Simulation summary

Formula	System	Functional	Remark	Result
reaction in water in which H$_2$O$_2$ oxidizes the Si–H bond of Si(SiH$_3$)F$_2$–H (a molecular model of silicon)	3 further explicit waters, etchant at 1 mol/L, multistep oxidation	ωB97M-V/SMD//B3LYP-D4	this method missed its lab check; the change with temperature is unreliable; probably too high, as this functional overestimates saddles with a long O-O bond	Gibbs energy barrier at 80 °C (largest rise from the reactants or any minimum reached first) 107.9 kJ/mol; log10 of the Eyring rate per bond in s⁻¹ (80 °C, 1 mol/L of etchant) -3.1
Si-O bond breaking by HF(aq) in SiO$_2$ modeled as a Si(OH)$_3$-OSiH$_3$ cluster	6 further explicit waters, etchant at 1 mol/L, associative path	ωB97M-V/SMD//B3LYP-D4	this method missed its lab check; the change with temperature is unreliable	Gibbs energy barrier at 80 °C (largest rise from the reactants or any minimum reached first) 68.4 kJ/mol; log10 of the Eyring rate per bond in s⁻¹ (80 °C, 1 mol/L of etchant) 2.8
the aqueous cleavage of the Ge-H bond of GeH(SiH3)2-H (a cluster model of SiGe) by F⁻	3 further explicit waters, etchant at 1 mol/L, direct path with no adduct	ωB97M-V/SMD//B3LYP-D4	this method missed its lab check; the change with temperature is unreliable; ωB97M-V's barriers for Ge and SiGe are far above those from measured etch rates	Gibbs energy barrier at 80 °C (largest rise from the reactants or any minimum reached first) 192.1 kJ/mol; log10 of the Eyring rate per bond in s⁻¹ (80 °C, 1 mol/L of etchant) -15.5
aqueous oxidation of the Si-Si bond of SiH2(OH)-SiH2PH2 (a cluster model of phosphorus-doped silicon) by peracetic acid	3 further explicit waters, etchant at 1 mol/L, multistep oxidation	ωB97M-V/SMD//B3LYP-D4	this method missed its lab check; the change with temperature is unreliable	Gibbs energy barrier at 80 °C (largest rise from the reactants or any minimum reached first) 95.1 kJ/mol; log10 of the Eyring rate per bond in s⁻¹ (80 °C, 1 mol/L of etchant) -1.2
aqueous cleavage of the Si-O bond of Si(OSiH3)2(SiH3)-OSiH3 (a cluster model of silicon's native oxide) by OH⁻	3 further explicit waters, etchant at 1 mol/L, associative path	ωB97M-V/SMD//B3LYP-D4	this method missed its lab check; the change with temperature is unreliable	Gibbs energy barrier at 80 °C (largest rise from the reactants or any minimum reached first) 53.5 kJ/mol; log10 of the Eyring rate per bond in s⁻¹ (80 °C, 1 mol/L of etchant) 5.0
reaction in water of the HF$_2$⁻ anion with the silicon nitride model compound Si(NH$_2$)(OH)$_2$-N(SiH$_3$)$_2$ to break the Si–N bond	3 further explicit waters, etchant at 1 mol/L, associative path	ωB97M-V/SMD//B3LYP-D4	this method missed its lab check; the change with temperature is unreliable; probably overstates the barrier, as another protonated group would leave first; ωB97M-V's Si-N barriers are far below those from measured etch rates	Gibbs energy barrier at 80 °C (largest rise from the reactants or any minimum reached first) 63.0 kJ/mol; log10 of the Eyring rate per bond in s⁻¹ (80 °C, 1 mol/L of etchant) 3.6
the aqueous cleavage of the Ga-O bond of Ga(OH)2(H2O)-OZn(OH)(H2O)2 (a cluster model of an oxide of In, Ga, Zn or Sn, such as IGZO or ITO) by HCl	3 further explicit waters, etchant at 1 mol/L, its parts already together, a path on which the metal first binds the new group	ωB97M-V/SMD//B3LYP-D4	this method missed its lab check; the change with temperature is unreliable; the metal has fewer neighbors than in many solids, so may react far more easily than its film; the metal may hold too few waters; ωB97M-V's barriers on metals are below measured ones; forms with a further bridge, which can be much lower, were left out	Gibbs energy barrier at 80 °C (largest rise from the reactants or any minimum reached first) 37.2 kJ/mol; log10 of the Eyring rate per bond in s⁻¹ (80 °C, 1 mol/L of preassociated etchant) 7.4
wet-etch step in which aqueous HF$_2$⁻ breaks the Si-Ge bond of the SiGe cluster model SiH$_2$(OH)-GeH$_3$	3 further explicit waters, etchant at 1 mol/L, associative path	ωB97M-V/SMD//B3LYP-D4	this method missed its lab check; the change with temperature is unreliable; ωB97M-V's barriers for Ge and SiGe are far above those from measured etch rates	Gibbs energy barrier at 80 °C (largest rise from the reactants or any minimum reached first) 59.9 kJ/mol; log10 of the Eyring rate per bond in s⁻¹ (80 °C, 1 mol/L of etchant) 4.0
aqueous cleavage of the Ga-O bond of Ga(OH)2(H2O)-OIn(OH)2(H2O) (a cluster model of an oxide of In, Ga, Zn or Sn, such as IGZO or ITO) by HF2⁻	3 further explicit waters, etchant at 1 mol/L, a path on which the metal first binds the new group	ωB97M-V/SMD//B3LYP-D4	this method missed its lab check; the change with temperature is unreliable; rough, as its top isn't a saddle; the metal has fewer neighbors than in many solids, so may react far more easily than its film; the metal may hold too few waters; ωB97M-V's barriers on metals are below measured ones; forms with a further bridge, which can be much lower, were left out	Gibbs energy barrier at 80 °C (largest rise from the reactants or any minimum reached first) 19.6 kJ/mol; log10 of the Eyring rate per bond in s⁻¹ (80 °C, 1 mol/L of etchant) 10.0
the aqueous cleavage of the Si-O bond of C8H24O4Si4 (SMILES C[Si]1(C)O[Si](C)(C)O[Si:1](C)(C)[O:2][Si](C)(C)O1, between its mapped atoms) by OH⁻	3 further explicit waters, etchant at 1 mol/L, associative path	ωB97M-V/SMD//B3LYP-D4	this method missed its lab check; the change with temperature is unreliable	Gibbs energy barrier at 80 °C (largest rise from the reactants or any minimum reached first) 94.9 kJ/mol; log10 of the Eyring rate per bond in s⁻¹ (80 °C, 1 mol/L of etchant) -1.2
wet-etch step in which HF and H$_3$O⁺ in water jointly break the Si-N bond of the SiCN cluster model Si(NH$_2$)$_3$-NHCH$_3$	3 further explicit waters, etchant at 1 mol/L, its parts already together, associative path	ωB97M-V/SMD//B3LYP-D4	this method missed its lab check; the change with temperature is unreliable; probably overstates the barrier, as another protonated group would leave first; ωB97M-V's Si-N barriers are far below those from measured etch rates	Gibbs energy barrier at 80 °C (largest rise from the reactants or any minimum reached first) 39.9 kJ/mol; log10 of the Eyring rate per bond in s⁻¹ (80 °C, 1 mol/L of preassociated etchant) 7.0
reaction in water of the HF$_2$⁻ anion with the silicon nitride model compound Si(NH$_2$)(OH)$_2$-NHSiH$_3$ to break the Si–N bond	3 further explicit waters, etchant at 1 mol/L, associative path	ωB97M-V/SMD//B3LYP-D4	this method missed its lab check; the change with temperature is unreliable; probably overstates the barrier, as another protonated group would leave first; ωB97M-V's Si-N barriers are far below those from measured etch rates	Gibbs energy barrier at 80 °C (largest rise from the reactants or any minimum reached first) 62.6 kJ/mol; log10 of the Eyring rate per bond in s⁻¹ (80 °C, 1 mol/L of etchant) 3.6
the aqueous cleavage of the Si-N bond of Si(NHSiH3)2(OH)-NHSiH3 (a cluster model of silicon nitride) by HF2⁻ with NH4⁺	3 further explicit waters, etchant at 1 mol/L, its parts already together, associative path	ωB97M-V/SMD//B3LYP-D4	this method missed its lab check; the change with temperature is unreliable; ωB97M-V's Si-N barriers are far below those from measured etch rates	Gibbs energy barrier at 80 °C (largest rise from the reactants or any minimum reached first) 68.5 kJ/mol; log10 of the Eyring rate per bond in s⁻¹ (80 °C, 1 mol/L of preassociated etchant) 2.7
Si-N bond breaking by H$_3$PO$_4$(aq) in SiBN modeled as a Si(OH)$_3$-NHBH$_2$ cluster	3 further explicit waters, etchant at 1 mol/L, direct path with no adduct	ωB97M-V/SMD//B3LYP-D4	this method missed its lab check; the change with temperature is unreliable; ωB97M-V's Si-N barriers are far below those from measured etch rates	Gibbs energy barrier at 80 °C (largest rise from the reactants or any minimum reached first) 110.6 kJ/mol; log10 of the Eyring rate per bond in s⁻¹ (80 °C, 1 mol/L of etchant) -3.5; Gibbs energy barrier at 160 °C (largest rise from the reactants or any minimum reached first) 126.7 kJ/mol; log10 of the Eyring rate per bond in s⁻¹ (160 °C, 1 mol/L of etchant) -2.3
the aqueous cleavage of the Si-O bond of Si(OH)F2-OSiH3 (a cluster model of SiO2) by H2PO4⁻	3 further explicit waters, etchant at 1 mol/L, associative path	ωB97M-V/SMD//B3LYP-D4	this method missed its lab check; the change with temperature is unreliable	Gibbs energy barrier at 80 °C (largest rise from the reactants or any minimum reached first) 46.5 kJ/mol; log10 of the Eyring rate per bond in s⁻¹ (80 °C, 1 mol/L of etchant) 6.0; Gibbs energy barrier at 160 °C (largest rise from the reactants or any minimum reached first) 61.7 kJ/mol; log10 of the Eyring rate per bond in s⁻¹ (160 °C, 1 mol/L of etchant) 5.5
wet-etch step in which H$_3$PO$_4$ in water breaks the Ge-Cl bond of Ge(OH)$_3$-Cl	3 further explicit waters, etchant at 1 mol/L, associative path	ωB97M-V/SMD//B3LYP-D4	this method missed its lab check; the change with temperature is unreliable	Gibbs energy barrier at 80 °C (largest rise from the reactants or any minimum reached first) 39.7 kJ/mol; log10 of the Eyring rate per bond in s⁻¹ (80 °C, 1 mol/L of etchant) 7.0; Gibbs energy barrier at 160 °C (largest rise from the reactants or any minimum reached first) 58.3 kJ/mol; log10 of the Eyring rate per bond in s⁻¹ (160 °C, 1 mol/L of etchant) 5.9
the aqueous oxidation of the Si-Si bond of Si(OH)3-SiH3 (a cluster model of silicon) by Cl2	3 further explicit waters, etchant at 1 mol/L, one-step oxidation	ωB97M-V/SMD//B3LYP-D4	this method missed its lab check; the change with temperature is unreliable	Gibbs energy barrier at 80 °C (largest rise from the reactants or any minimum reached first) 95.6 kJ/mol; log10 of the Eyring rate per bond in s⁻¹ (80 °C, 1 mol/L of etchant) -1.3
Ga-O cleavage by aqueous HO$_2$⁻ (O-O bond preserved) in a Ga(OH)$_2$(H$_2$O)-OGa(OH)$_2$(H$_2$O) cluster representing Ga$_2$O$_3$	3 further explicit waters, etchant at 1 mol/L, a path on which the metal first binds the new group	ωB97M-V/SMD//B3LYP-D4	this method missed its lab check; the change with temperature is unreliable; the metal has fewer neighbors than in many solids, so may react far more easily than its film; the metal may hold too few waters; ωB97M-V's barriers on metals are below measured ones; forms with a further bridge, which can be much lower, were left out	Gibbs energy barrier at 80 °C (largest rise from the reactants or any minimum reached first) 42.6 kJ/mol; log10 of the Eyring rate per bond in s⁻¹ (80 °C, 1 mol/L of etchant) 6.6
Si-C bond-breaking step in wet etching of low-k SiCOH (modeled by the SiF$_3$-CH$_3$ cluster) by aqueous HF$_2$⁻	4 further explicit waters, etchant at 1 mol/L, associative path	ωB97M-V/SMD//B3LYP-D4	this method missed its lab check; the change with temperature is unreliable	Gibbs energy barrier at 80 °C (largest rise from the reactants or any minimum reached first) 118.6 kJ/mol; log10 of the Eyring rate per bond in s⁻¹ (80 °C, 1 mol/L of etchant) -4.7
the aqueous cleavage of the Si-F bond of SiH3-F by OH⁻	3 further explicit waters, etchant at 1 mol/L, associative path	ωB97M-V/SMD//B3LYP-D4	this method missed its lab check; the change with temperature is unreliable; rough, as its top isn't a saddle	Gibbs energy barrier at 80 °C (largest rise from the reactants or any minimum reached first) 38.2 kJ/mol; log10 of the Eyring rate per bond in s⁻¹ (80 °C, 1 mol/L of etchant) 7.2
the aqueous cleavage of the Si-N bond of SiF3-NHSiH3 (a cluster model of silicon nitride) by water (helped by ethylenediamine)	3 further explicit waters, etchant at 1 mol/L, associative path	ωB97M-V/SMD//B3LYP-D4	this method missed its lab check; the change with temperature is unreliable; another path, with a much lower barrier, may be taken instead; ωB97M-V's Si-N barriers are far below those from measured etch rates	Gibbs energy barrier at 80 °C (largest rise from the reactants or any minimum reached first) 49.9 kJ/mol; log10 of the Eyring rate per bond in s⁻¹ (80 °C, 1 mol/L of etchant) 5.5
the aqueous cleavage of the Ge-O bond of GeF3-OGe(OH)3 (a cluster model of GeO2) by HF	3 further explicit waters, etchant at 1 mol/L, associative path	ωB97M-V/SMD//B3LYP-D4	this method missed its lab check; the change with temperature is unreliable	Gibbs energy barrier at 80 °C (largest rise from the reactants or any minimum reached first) 33.4 kJ/mol; log10 of the Eyring rate per bond in s⁻¹ (80 °C, 1 mol/L of etchant) 7.9
the aqueous cleavage of the Ge-H bond of GeH(GeH3)2-H (a cluster model of germanium) by HF2⁻	2 further explicit waters, etchant at 1 mol/L, direct path with no adduct	ωB97M-V/SMD//B3LYP-D4	this method missed its lab check; the change with temperature is unreliable; ωB97M-V's barriers for Ge and SiGe are far above those from measured etch rates	Gibbs energy barrier at 80 °C (largest rise from the reactants or any minimum reached first) 141.2 kJ/mol; log10 of the Eyring rate per bond in s⁻¹ (80 °C, 1 mol/L of etchant) -8.0
aqueous cleavage of the Al-N bond of [Al(OH)3-NH2]⁻ (a cluster model of AlN in an alkali) by water	3 further explicit waters, in pure water, hydrolysis	ωB97M-V/SMD//B3LYP-D4	this method missed its lab check; the change with temperature is unreliable; the metal has fewer neighbors than in many solids, so may react far more easily than its film; the metal may hold too few waters; ωB97M-V's barriers on metals are below measured ones	Gibbs energy barrier at 80 °C (largest rise from the reactants or any minimum reached first) 5.0 kJ/mol; log10 of the Eyring rate per bond in s⁻¹ (80 °C, in pure water) 12.1; Gibbs energy barrier at 160 °C (largest rise from the reactants or any minimum reached first) 3.7 kJ/mol; log10 of the Eyring rate per bond in s⁻¹ (160 °C, in pure water) 12.5
HF-mediated Si–N bond breaking with H3O⁺ participation in the Si(NH2)3-NHSi(OH)3 cluster model of SiN_x in aqueous media	3 additional explicit water molecules, 1 M preassociated etchant, associative pathway	ωB97M-V/SMD//B3LYP-D4	this method missed its lab check; the change with temperature is unreliable; probably overstates the barrier, as another protonated group would leave first; another path, with a much lower barrier, may be taken instead; ωB97M-V's Si-N barriers are far below those from measured etch rates	Gibbs energy barrier at 80 °C (largest rise from the reactants or any minimum reached first) 74.3 kJ/mol; log10 of the Eyring rate per bond in s⁻¹ (80 °C, 1 mol/L of preassociated etchant) 1.9
Si–Si bond oxidation by H$_2$O$_2$ in water at a Si(OH)$_2$-Si edge site of the H-capped Si10 cage cluster modeling Si(100)	3 further explicit waters, etchant at 1 mol/L, multistep oxidation	ωB97M-V/SMD//B3LYP-D4	this method missed its lab check; the change with temperature is unreliable	Gibbs energy barrier at 80 °C (largest rise from the reactants or any minimum reached first) 93.8 kJ/mol; log10 of the Eyring rate per bond in s⁻¹ (80 °C, 1 mol/L of etchant) -1.0
the aqueous cleavage of the Si-Ge bond of SiH(GeH3)(OH)-GeH3 (a cluster model of SiGe) by water	3 further explicit waters, in pure water, direct path with no adduct	ωB97M-V/SMD//B3LYP-D4	this method missed its lab check; the change with temperature is unreliable; ωB97M-V's barriers for Ge and SiGe are far above those from measured etch rates	Gibbs energy barrier at 80 °C (largest rise from the reactants or any minimum reached first) 92.1 kJ/mol; log10 of the Eyring rate per bond in s⁻¹ (80 °C, in pure water) -0.8; Gibbs energy barrier at 160 °C (largest rise from the reactants or any minimum reached first) 105.7 kJ/mol; log10 of the Eyring rate per bond in s⁻¹ (160 °C, in pure water) 0.2
acid hydrolysis of the Si–N bond in the SiCN cluster model Si(CH$_3$)$_2$(NH$_2$)-NHSiH$_3$ by aqueous H$_3$O⁺	3 further explicit waters, etchant at 1 mol/L, associative path	ωB97M-V/SMD//B3LYP-D4	this method missed its lab check; the change with temperature is unreliable; ωB97M-V's Si-N barriers are far below those from measured etch rates	Gibbs energy barrier at 80 °C (largest rise from the reactants or any minimum reached first) 49.9 kJ/mol; log10 of the Eyring rate per bond in s⁻¹ (80 °C, 1 mol/L of etchant) 5.5; Gibbs energy barrier at 160 °C (largest rise from the reactants or any minimum reached first) 54.2 kJ/mol; log10 of the Eyring rate per bond in s⁻¹ (160 °C, 1 mol/L of etchant) 6.4
aqueous-phase oxidation of Si(GeH$_3$)(OH)$_2$-GeH$_3$ (a model cluster for SiGe) with HOCl at the Si-Ge bond	3 further explicit waters, etchant at 1 mol/L, multistep oxidation	ωB97M-V/SMD//B3LYP-D4	this method missed its lab check; the change with temperature is unreliable; ωB97M-V's barriers for Ge and SiGe are far above those from measured etch rates	Gibbs energy barrier at 80 °C (largest rise from the reactants or any minimum reached first) 97.4 kJ/mol; log10 of the Eyring rate per bond in s⁻¹ (80 °C, 1 mol/L of etchant) -1.5
Ga-N bond breaking by H$_2$SO$_4$(aq) in GaN modeled as a Ga(OH)$_2$(H$_2$O)-NHGa(OH)$_2$(H$_2$O) cluster	3 further explicit waters, etchant at 1 mol/L, its parts already together, a path on which the metal first binds the new group	ωB97M-V/SMD//B3LYP-D4	this method missed its lab check; the change with temperature is unreliable; the metal has fewer neighbors than in many solids, so may react far more easily than its film; the metal may hold too few waters; ωB97M-V's barriers on metals are below measured ones; forms with a further bridge, which can be much lower, were left out	Gibbs energy barrier at 80 °C (largest rise from the reactants or any minimum reached first) 64.3 kJ/mol; log10 of the Eyring rate per bond in s⁻¹ (80 °C, 1 mol/L of preassociated etchant) 3.4; Gibbs energy barrier at 160 °C (largest rise from the reactants or any minimum reached first) 63.6 kJ/mol; log10 of the Eyring rate per bond in s⁻¹ (160 °C, 1 mol/L of preassociated etchant) 5.3
NH$_2$OH-induced In-O bond rupture in the In(OH)$_2$(H$_2$O)-OIn(OH)$_2$(H$_2$O) cluster model of In$_2$O$_3$ in aqueous media with the reagent's O as the donor atom	3 further explicit waters, etchant at 1 mol/L, a path on which the metal first binds the new group	ωB97M-V/SMD//B3LYP-D4	this method missed its lab check; the change with temperature is unreliable; the metal has fewer neighbors than in many solids, so may react far more easily than its film; the metal may hold too few waters; ωB97M-V's barriers on metals are below measured ones; forms with a further bridge, which can be much lower, were left out	Gibbs energy barrier at 80 °C (largest rise from the reactants or any minimum reached first, even off the path) 49.4 kJ/mol; log10 of the Eyring rate per bond in s⁻¹ (80 °C, 1 mol/L of etchant) 5.6
the aqueous cleavage of the Si-N bond of Si(NH2)3-NHSiH3 (a cluster model of silicon nitride) by HF	3 further explicit waters, etchant at 1 mol/L, associative path	ωB97M-V/SMD//B3LYP-D4	this method missed its lab check; the change with temperature is unreliable; probably overstates the barrier, as another protonated group would leave first; ωB97M-V's Si-N barriers are far below those from measured etch rates	Gibbs energy barrier at 80 °C (largest rise from the reactants or any minimum reached first) 62.5 kJ/mol; log10 of the Eyring rate per bond in s⁻¹ (80 °C, 1 mol/L of etchant) 3.6